Computed values

| Formula | Symmetry | Method | Volume [Å³/atom] |
|---|---|---|---|
| AlAg3CuTi | Amm2 | r2SCAN | 16 |
| AlInPAs | Cm | PBEsol | 24 |
| Na3BaCa2Sb2Bi | Amm2 | r2SCAN | 32 |
| Sc2La2N2O3 | Cm | HSE06 | 16 |
| GeSbTe3 | P21/m | rev-vdW-DF2 | 30 |
| WMoTa4O12 | C2/m | r2SCAN | 12 |
| InRuSc | I4mm | PBEsol | 18 |
| Al2GaIn2N5 | F222 | r2SCAN | 13 |